NbTiCo10 [R-3] / PBEsol / theoretical density 9.027 g/cc / average nearest-neighbor distance ⟨d_NN⟩ 2.454 Å / a 4.366 Å / c-axis length 24.41 Å / average Ti-site bond length (12 nearest neighbors) 2.508 Å
cubic Mo₁₅Co [Pm3̄m], +1.5% axial strain in the [111] direction / PBEsol / density of states within about 0.4 eV of the Fermi energy 0.802 states/eV per atom / spin polarisation near the Fermi level -3.69 % / max. atomic spin moment m_s 1.248 μ_B / strain energy 2.818 meV per atom / applied uniaxial stress (σ > 0 for tension) 4.047 GPa
PuTl3 [Pm-3m] / PBEsol (remark: doubtful: the result may have an error that comes from the set-up or the analysis) / max. atomic spin moment m_s 5.366 μ_B
trigonal BaSn₂Te₃ [P3̄m1], P3m1 atomic arrangement with 33% mixed pairs / HSE06 / energy difference ΔE with respect to the P3̄m1 arrangement having 33% dissimilar-atom pairs -1.744 meV per atom
NiAs-type BaO, (101̄0) in-plane biaxial strain of -1% / r2SCAN+D4 / strain energy 2.003 meV per atom / average of the two in-plane principal stresses (tension taken as positive) -1.382 GPa
α-SnSe, under +3.38% shear between [010] and [001] / r2SCAN+rVV10 / average nearest-neighbor distance ⟨d_NN⟩ 2.756 Å / minimum first-shell distance around Sn 2.756 Å / distance from Sn to its farthest first-shell neighbor 2.782 Å
trigonal SiC [P3m1], (112̄0) in-plane biaxial strain of +1% / GW (G₀W₀@r2SCAN) / calculated bandgap 2.69 eV; vs measured: unstrained SiC (α (hexagonal), P63mc): band gap = 3.0 eV
rhombohedral Zn₃InAlS₆ [R3], at the lattice parameters of Zn₃InAlSe₆ / r2SCAN / m_e* 0.23 m₀
monoclinic SnSbSe₂ [P2₁/m], under biaxial strain of -1.5% in the (001) plane, other dimensions fixed / LDA / density of states within about 0.2 eV of the Fermi energy 0.189 states/eV per atom
SrRhBr6 [R-3m] / SevenNet-0 (machine-learned potential) / single-crystal elastic constant C44 8.30 GPa / ν_VRH 0.356 / longitudinal sound velocity v_l (polycrystalline) 2.135 km s⁻¹ / isotropic aggregate V_S 1.009 km s⁻¹ / θ_D^el 103.3 K
tetragonal Co₂IrNi₃Ga₂ [P4̄m2] / PBEsol / density of states within about 0.2 eV of the Fermi energy 0.832 states/eV per atom / spin polarisation near the Fermi level -43.68 % / max. atomic spin moment m_s 1.438 μ_B / K_MCA (> 0 for an easy axis) -1.184 MJ/m³ / μ_orb of the most magnetic element 0.091 μ_B / G_VRH 86.66 GPa
hexagonal RuCo₅Cu₂ [P6̄m2], under +2.25% shear between [112̄0] and [0001] / r2SCAN / total magnetic moment per atom 1.18 Bohr magnetons per atom
monoclinic Sn₄PbZnSe₆ [C2/m] / HSE06 / calculated minimum direct band gap 0.834 eV / median optical transition energy 2.642 eV
rhombohedral Ir₃Ni₂ [R3̄m] / PBEsol / density of states within about 0.2 eV of the Fermi energy 1.433 states/eV per atom / spin polarisation near the Fermi level -8.18 % / max. atomic spin moment m_s 0.174 μ_B
trigonal SrMnSO₆ [P312] / r2SCAN / m_e* 1.32 m₀
hexagonal PuIr₃B₂ [P6/mmm], (0001) in-plane biaxial strain of +0.8% / PBEsol (remark: without LO-TO splitting) / ω_max(Γ) 652 cm^-1
wolframite-type NiMoO₄, -0.8% axial strain in the [010] direction / SevenNet-0 (machine-learned potential) / strain energy 0.282 meV per atom / applied uniaxial stress (σ > 0 for tension) -0.963 GPa
orthorhombic V₃PtB₄ [Pmmm], (001) in-plane biaxial strain of -1.5% / SOGGA / density of states within about 0.2 eV of the Fermi energy 0.810 states/eV per atom
orthorhombic AuPdNiGa [Pmmm] / MACE-MPA-0 (machine-learned potential) / frequency of the lowest Γ-point optical mode (negative values denote imaginary frequencies) 69.02 cm^-1
orthorhombic Nb₂WReS₈ [Pmm2] / r2SCAN+rVV10 / volume per atom 18.6 Å^3/atom
trigonal Co₆PtGe₄ [P3m1] / HSE06 / total magnetic moment per atom 0.83 Bohr magnetons per atom
GaAl5P4As2 [Cm] / r2SCAN / orientationally averaged effective hole mass (harmonic average) 0.382 m₀
trigonal Fr₃HBr₂ [P3̄m1], at the lattice parameters of Fr₃HCl₂ / HSE06 / average nearest-neighbor distance ⟨d_NN⟩ 3.452 Å / average Br-site bond length (6 nearest neighbors) 3.619 Å
trigonal Zr₃NbAl₂C₂ [P3m1], (0001) in-plane biaxial strain of +2% / HSE06 / density of states within about 0.2 eV of the Fermi energy 0.244 states/eV per atom